DFT results

We ran transition-state theory on ωB97M-V//r²SCAN+rVV10 on the reaction C4H10O3P* + H* → BuPO3H2 at a full inhibitor layer of butylphosphonic acid (bound by BuPO3H2 + OH* → PC4H10O3* + H2O; 5.4 per nm²) on amorphous Al2O3 with 7.2 OH per nm² (1.11 nm² cell) (remark: r2SCAN+rVV10 missed its lab check on layers' densities and losses; a higher saddle may lie on the way; one patch of a glass that a learned potential made; other bonds change too; the loss may only thin the layer; the slab has a lower form) and found that its lg(r_net / s⁻¹) per site, competing pathways excluded, T = 150 °C is -0.7, its lg(r_net / s⁻¹) per site, competing pathways excluded, T = 250 °C is 1.9, its lg(r_net / s⁻¹) per site, competing pathways excluded, T = 350 °C is 3.7 and its lg(r_net / s⁻¹) per site, competing pathways excluded, T = 450 °C is 5.0.
We ran transition-state theory on optB88-vdW//r²SCAN+rVV10 on the reaction Mo(CO)6 → Mo(CO)5* + CO on (0001)-oriented β-Si3N4 surface functionalized with chlorine at 6.0 atoms/nm² and NH at 6.0 groups/nm² (1.50 nm² surface unit cell, gas-phase pressure of 10 Pa) (remark: r2SCAN+rVV10 missed its lab check on sticking probabilities) and found that its lg(r_net / s⁻¹) per site, competing pathways excluded, T = 150 °C is -12.2, its lg(r_net / s⁻¹) per site, competing pathways excluded, T = 250 °C is -9.8, its lg(r_net / s⁻¹) per site, competing pathways excluded, T = 350 °C is -8.0 and its lg(r_net / s⁻¹) per site, competing pathways excluded, T = 450 °C is -6.8.
When the reaction C6H11O* + H* → C6H12O at a full inhibitor layer of 3-hexyne (bound by hexyne + H* → C6H11*; 3.0 per nm²) on hydroxylated m-ZrO2(-111) with 4.5 × 10¹⁴ bridging OH/cm² (lateral cell area: 1.33 nm²) is calculated with transition-state theory on r²SCAN+rVV10 (remark: this method missed its lab check on layers' densities and losses; the loss may only thin the layer), the lg(r_net / s⁻¹) per site, competing pathways excluded, T = 150 °C is -7.9, the lg(r_net / s⁻¹) per site, competing pathways excluded, T = 250 °C is -2.7, the lg(r_net / s⁻¹) per site, competing pathways excluded, T = 350 °C is 0.8 and the lg(r_net / s⁻¹) per site, competing pathways excluded, T = 450 °C is 3.3.
When the reaction RuO4 → RuO3* + O* at a full inhibitor layer of aniline (bound by aniline → C6H6N* + ½ H2; 1.9 per nm²), less one molecule per cell, on pristine Ru(0001) (1.57 nm² surface unit cell, gas-phase pressure of 10 Pa) is calculated with transition-state theory on r²SCAN+rVV10 (remark: not checked against measurements; an unconfirmed saddle; with estimated vibrations), the lg(r_net / s⁻¹) per site, competing pathways excluded, T = 150 °C is 4.3, the lg(r_net / s⁻¹) per site, competing pathways excluded, T = 250 °C is 4.3 and the lg(r_net / s⁻¹) per site, competing pathways excluded, T = 350 °C is 4.2.
When the reaction O-H* + Ru(EtCp)2 → O-Ru(EtCp)* + EtCpH (Ru(EtCp)2 = bis(ethylcyclopentadienyl)ruthenium) on amorphous SiO2 with a methylated surface, used as a model of SiOCH, having 2.8 Si-CH3 and 1.4 OH per square nanometer (1.45 nm² surface unit cell, gas-phase pressure of 10 Pa) is calculated with transition-state theory on r²SCAN+rVV10 (remark: this method missed its lab check on sticking probabilities; a higher saddle may lie on the way; one patch of a glass that a learned potential made; the product can fall back, so it assumes a further step that takes 1 s; the slab may have a lower form), the lg(r_net / s⁻¹) per site, competing pathways excluded, T = 150 °C is -18.6, the lg(r_net / s⁻¹) per site, competing pathways excluded, T = 250 °C is -14.5, the lg(r_net / s⁻¹) per site, competing pathways excluded, T = 350 °C is -11.5 and the lg(r_net / s⁻¹) per site, competing pathways excluded, T = 450 °C is -9.5.
We ran transition-state theory on rev-vdW-DF2//r²SCAN+rVV10 on the reaction Ru(tmm)(CO)3 → C7H5O3Ru* + H* (by C-H scission; Ru(tmm)(CO)3 = tricarbonyl(trimethylenemethane)ruthenium) at a full inhibitor layer of butylphosphonic acid (bound by BuPO3H2 → PC4H10O3* + ½ H2; 5.9 per nm²), less one molecule per cell, on pristine Mo(110) (1.54 nm² surface unit cell, gas-phase pressure of 10 Pa) (remark: not checked against measurements; from a constrained structure, not a true saddle; the final products' energy is unknown; the inhibitors move aside, over an unknown barrier; the reference layer relaxed to a lower form; with estimated vibrations) and found that its lg(r_net / s⁻¹) per site, competing pathways excluded, T = 150 °C is -67.2, its lg(r_net / s⁻¹) per site, competing pathways excluded, T = 250 °C is -54.9 and its lg(r_net / s⁻¹) per site, competing pathways excluded, T = 350 °C is -46.6.
When the reaction HfCl4 → HfCl3* + Cl* at a full inhibitor layer of butanal (bound by butanal → C4H7O* + ½ H2; 5.6 per nm²), less one molecule per cell, on bare TiN(100) (1.78 nm² cell, gas at 10 Pa) is calculated with transition-state theory on r²SCAN+rVV10 (remark: not checked against measurements; from a constrained structure, not a true saddle; other bonds change too; the product can fall back, so it assumes a further step that takes 1 s; with estimated vibrations), the lg(r_net / s⁻¹) per site, competing pathways excluded, T = 150 °C is 4.2, the lg(r_net / s⁻¹) per site, competing pathways excluded, T = 250 °C is 3.9 and the lg(r_net / s⁻¹) per site, competing pathways excluded, T = 350 °C is 1.7.
When the reaction O-H* + MoCl5 → O-MoCl4* + HCl at a full inhibitor layer of butylphosphonic acid (bound by BuPO3H2 + OH* → PC4H10O3* + H2O; 5.6 per nm²), less one molecule per cell, on model native oxide of Cu: Cu2O(100), bridging OH coverage 5.6 per nm² (1.43 nm² surface unit cell, gas-phase pressure of 10 Pa) is calculated with transition-state theory on optB88-vdW//r²SCAN+rVV10 (remark: not checked against measurements; a higher saddle may lie on the way; a surface atom is drawn up, over an unknown barrier; an unconfirmed saddle; its electronic state is in doubt; the adsorbed precursor is ionized, so this holds only at about one per cell; the reference layer relaxed to a lower form; with estimated vibrations), the lg(r_net / s⁻¹) per site, competing pathways excluded, T = 250 °C is -4.9, the lg(r_net / s⁻¹) per site, competing pathways excluded, T = 400 °C is -3.2 and the lg(r_net / s⁻¹) per site, competing pathways excluded, T = 550 °C is -2.1.
We ran transition-state theory on r²SCAN+rVV10 on the reaction C4H9S* + H2 → BuSH + H* at a full inhibitor layer of butanethiol (bound by BuSH + OH* → C4H9S* + H2O; 2.7 per nm²) on amorphous TiO2 film surface with an areal OH density of 4.1/nm² (1.46 nm² surface unit cell, gas-phase pressure of 10 Pa) (remark: this method missed its lab check on layers' densities and losses; one patch of a glass that a learned potential made; the loss may only thin the layer) and found that its lg(r_net / s⁻¹) per site, competing pathways excluded, T = 150 °C is -13.1, its lg(r_net / s⁻¹) per site, competing pathways excluded, T = 250 °C is -9.1, its lg(r_net / s⁻¹) per site, competing pathways excluded, T = 350 °C is -6.5 and its lg(r_net / s⁻¹) per site, competing pathways excluded, T = 450 °C is -4.7.
When the reaction O-H* + HfCp(NMe2)3 → O-Hf(C5H5)(NMe2)2* + HNMe2 (HfCp(NMe2)3 = (cyclopentadienyl)tris(dimethylamido)hafnium) at a full inhibitor layer of butanethiol (bound by BuSH + OH* → C4H9S* + H2O; 3.3 per nm²) on amorphous HfO2 with 6.7 OH per nm² (1.19 nm² cell, gas at 10 Pa) is calculated with transition-state theory on HSE06-D3(BJ)//r²SCAN+rVV10 (remark: not checked against measurements; one patch of a glass that a learned potential made; with estimated vibrations), the lg(r_net / s⁻¹) per site, competing pathways excluded, T = 150 °C is -12.4, the lg(r_net / s⁻¹) per site, competing pathways excluded, T = 250 °C is -10.7 and the lg(r_net / s⁻¹) per site, competing pathways excluded, T = 350 °C is -9.5.
When the reaction O-H* + Ru(tmm)(CO)3 → O-Ru(CO)3(tmm·H)* (Ru(tmm)(CO)3 = tricarbonyl(trimethylenemethane)ruthenium) at a full inhibitor layer of bis(dimethylamino)dimethylsilane (bound by SiMe2(NMe2)2 + H* → SiC4H12N* + C2H7N; 3.1 per nm²), less one molecule per cell, on amorphous Ta2O5 with 4.7 OH per nm² (1.27 nm² cell, gas at 10 Pa) is calculated with transition-state theory on rev-vdW-DF2//r²SCAN+rVV10 (remark: not checked against measurements; from a constrained structure, not a true saddle; one patch of a glass that a learned potential made; the product can fall back, so it assumes a further step that takes 1 s; the slab has a lower form; with estimated vibrations), the lg(r_net / s⁻¹) per site, competing pathways excluded, T = 150 °C is -15.2, the lg(r_net / s⁻¹) per site, competing pathways excluded, T = 250 °C is -15.0 and the lg(r_net / s⁻¹) per site, competing pathways excluded, T = 350 °C is -14.9.
We ran transition-state theory on r²SCAN+rVV10 on the reaction PH3 → PH2* + H* on dimerized Ge(100)-(2×1) surface saturated with one H atom per dimer atom (1.28 nm² surface unit cell, gas-phase pressure of 10 Pa) (remark: this method missed its lab check on sticking probabilities; the product can fall back, so it assumes a further step that takes 1 s) and found that its lg(r_net / s⁻¹) per site, competing pathways excluded, T = 150 °C is -12.6, its lg(r_net / s⁻¹) per site, competing pathways excluded, T = 250 °C is -10.5, its lg(r_net / s⁻¹) per site, competing pathways excluded, T = 350 °C is -10.5 and its lg(r_net / s⁻¹) per site, competing pathways excluded, T = 450 °C is -10.6.
When the reaction [C2H3O2]* + Mo(CO)6 → [C2H3O2]Mo(CO)5* + CO at a full inhibitor layer of acetic acid (bound by AcOH → C2H3O2* + ½ H2; 7.4 per nm²) on pristine W(110) (1.48 nm² surface unit cell, gas-phase pressure of 10 Pa) is calculated with transition-state theory on optB88-vdW//r²SCAN+rVV10 (remark: not checked against measurements; with estimated vibrations), the lg(r_net / s⁻¹) per site, competing pathways excluded, T = 150 °C is -12.5, the lg(r_net / s⁻¹) per site, competing pathways excluded, T = 250 °C is -10.6 and the lg(r_net / s⁻¹) per site, competing pathways excluded, T = 350 °C is -9.3.
We ran transition-state theory on r²SCAN+rVV10 on the reaction SiMe3(NMe2) → SiMe3* + NMe2* (opening one of the surface's Si-Si bonds; SiMe3(NMe2) = (dimethylamino)trimethylsilane) on dimerized Si(100)-(2×1) surface saturated with one H atom per dimer atom (1.18 nm² surface unit cell, gas-phase pressure of 10 Pa) (remark: this method missed its lab check on sticking probabilities; the product can fall back, so it assumes a further step that takes 1 s; with estimated vibrations) and found that its lg(r_net / s⁻¹) per site, competing pathways excluded, T = 150 °C is -23.3, its lg(r_net / s⁻¹) per site, competing pathways excluded, T = 250 °C is -19.2, its lg(r_net / s⁻¹) per site, competing pathways excluded, T = 350 °C is -16.8 and its lg(r_net / s⁻¹) per site, competing pathways excluded, T = 450 °C is -16.3.
When the reaction Ru(tmm)(CO)3 → Ru(tmm)(CO)2* + CO* (Ru(tmm)(CO)3 = tricarbonyl(trimethylenemethane)ruthenium) at a full inhibitor layer of 1-octanethiol (bound by OctSH → C8H17S* + ½ H2; 6.1 per nm²) on pristine Cu(111) (1.48 nm² surface unit cell, gas-phase pressure of 10 Pa) is calculated with transition-state theory on optB88-vdW//r²SCAN+rVV10 (remark: not checked against measurements; a surface atom is drawn up, over an unknown barrier; an inhibitor lifts off the surface, over an unknown barrier; from a constrained structure, not a true saddle; includes a rearrangement of the surface; the final products' energy is unknown; the inhibitors move aside, over an unknown barrier; with estimated vibrations), the lg(r_net / s⁻¹) per site, competing pathways excluded, T = 150 °C is -54.0, the lg(r_net / s⁻¹) per site, competing pathways excluded, T = 250 °C is -43.8 and the lg(r_net / s⁻¹) per site, competing pathways excluded, T = 350 °C is -36.9.